Simulation summary

* ZnUO4 in Pbcn: DFT (r2SCAN) cell volume per atom 12 Å^3/atom